Ca$_{2}$Mn$_{3}$O$_{16}$Re [Cm, No. 8] | rVV10 (remark: doubtful) | hole effective mass (harmonic mean over directions): 4.607 mₑ
Cs$_{4}$O$_{4}$Ru [I4/m, No. 87] | PBEsol (remark: not the ground state; doubtful) | hole effective mass (harmonic mean over directions): 2.900 mₑ
Bi$_{2}$F$_{8}$Zn [C2/m, No. 12] | r2SCAN | hole effective mass (harmonic mean over directions): 1.443 mₑ
BiK$_{2}$Na [P6$_{3}$/mmc, No. 194] | MS0 (remark: doubtful: the gap is so narrow that the bands may be inverted) | hole effective mass (harmonic mean over directions): 0.573 mₑ
ordered AlAs$_{0.4}$Sb$_{0.6}$ [R3m, No. 160] | PBEsol | hole effective mass (harmonic mean over directions): 0.217 mₑ
BaCo$_{2}$F$_{6}$ [P-31m, No. 162] | HISS (remark: doubtful) | hole effective mass (harmonic mean over directions): 7.376 mₑ
KNaO$_{6}$Ru$_{2}$ [C2/c, No. 15] | r2SCAN (remark: not the ground state; doubtful) | hole effective mass (harmonic mean over directions): 4.018 mₑ
C$_{14}$N$_{2}$H$_{6}$SeS [P1, No. 1] | vdW-DF3-opt2 (remark: doubtful) | hole effective mass (harmonic mean over directions): 0.526 mₑ
AsP$_{6}$Sb [R3, No. 146] | MGGAC | hole effective mass (harmonic mean over directions): 1.536 mₑ
Be$_{4}$O$_{7}$Se [R3, No. 146] | PBEsol (remark: doubtful) | hole effective mass (harmonic mean over directions): 2.224 mₑ
ZnCdSn2O6 [R3] | PBEsol | hole effective mass (harmonic mean over directions): 2.070 mₑ | G$_{H}$: 73.47 GPa | polycrystalline Young's modulus (Hill): 193.3 GPa | highest Gamma-point phonon wavenumber of the calculated cell: 672.6 1/cm | mixing energy relative to CdSnO$_{3}$ and ZnSnO$_{3}$ in the R3c structure: 12.50 meV/atom | VRH Poisson's ratio: 0.315
B$_{12}$PSb [R3m, No. 160] | r2SCAN | hole effective mass (harmonic mean over directions): 0.622 mₑ
Cl$_{3}$LiZn [Cmc2$_{1}$, No. 36], 2D sheet, 3 layers | GLLB-SC | hole effective mass (harmonic mean over directions): 4.687 mₑ
alpha-cristobalite GeO$_{2}$ [P4$_{1}$2$_{1}$2, No. 92] | r2SCAN | hole effective mass (harmonic mean over directions): 2.702 mₑ
NaCu2CaYS4 [P-42m] | PBEsol | hole effective mass (harmonic mean over directions): 1.427 mₑ
LaH2I [R-3m], sheet, 1 layer | r²SCAN+D3(BJ) (remark: doubtful: two programs disagree under rVV10) | hole effective mass (harmonic mean over directions): 2.584 mₑ
NbO$_{10}$V$_{3}$ [Pm, No. 6] | r²SCAN+D3(BJ) | hole effective mass (harmonic mean over directions): 2.526 mₑ | mixing energy relative to V$_{2}$O$_{5}$ and Nb$_{2}$O$_{5}$ in the P21/m structure: 14.44 meV/atom
ordered HfS$_{0.5}$Se$_{1.5}$ [P2/m, No. 10] | r²SCAN+D3(BJ) | hole effective mass (harmonic mean over directions): 0.288 mₑ
AsNbO$_{4}$ [P-1, No. 2] | rVV10 (remark: doubtful) | hole effective mass (harmonic mean over directions): 1.772 mₑ
BeCl$_{6}$SbTl [P3, No. 143], 2D sheet, 1 layer | r2SCAN | hole effective mass (harmonic mean over directions): 2.535 mₑ
AlLaNb$_{2}$O$_{8}$ [P2, No. 3] | TASK (remark: doubtful) | hole effective mass (harmonic mean over directions): 2.642 mₑ
Li$_{2}$MnO$_{6}$Te [C2, No. 5] | HISS (remark: doubtful) | hole effective mass (harmonic mean over directions): 3.148 mₑ
AgAl$_{2}$CuS$_{4}$ [I-42m, No. 121] | r²SCAN+D3(BJ)-ATM | hole effective mass (harmonic mean over directions): 0.704 mₑ
K3ScH2F4 [C2/m] | LDA (remark: doubtful) | hole effective mass (harmonic mean over directions): 1.849 mₑ
AuBaCaClO$_{2}$ [P2/m, No. 10] | r2SCAN | hole effective mass (harmonic mean over directions): 2.943 mₑ | G$_{H}$: 18.76 GPa | polycrystalline Young's modulus (Hill): 49.99 GPa | mixing energy relative to Ba$_{2}$AuO$_{2}$Cl and Ca$_{2}$AuO$_{2}$Cl in the R-3m structure: 35.60 meV/atom | VRH Poisson's ratio: 0.333 | speed of sound (longitudinal, polycrystalline): 3.700 km/s
BaO$_{4}$SrZn$_{2}$ [Amm2, No. 38] | PBEsol (remark: doubtful) | hole effective mass (harmonic mean over directions): 1.188 mₑ
Al$_{2}$Ga$_{2}$S$_{2}$SeTe [Cm, No. 8] | HLE16 | hole effective mass (harmonic mean over directions): 0.764 mₑ | median photon energy of the optical transitions: 5.604 eV
GaN$_{5}$Sc$_{3}$Y [Imm2, No. 44] | r2SCAN | hole effective mass (harmonic mean over directions): 0.428 mₑ
AsCaSY [R3m, No. 160] | AM05 | hole effective mass (harmonic mean over directions): 0.359 mₑ
AsRhZr [F-43m, No. 216] | WC | hole effective mass (harmonic mean over directions): 0.351 mₑ
AuBr$_{5}$K$_{2}$ [C2/m, No. 12] | r2SCAN (remark: doubtful) | hole effective mass (harmonic mean over directions): 0.378 mₑ
half-Heusler TiRhSb [F-43m] | PBEsol | hole effective mass (harmonic mean over directions): 0.691 mₑ | G$_{H}$: 60.42 GPa | polycrystalline Young's modulus (Hill): 160.7 GPa | C$_{11}$: 229.4 GPa | C$_{12}$: 121.0 GPa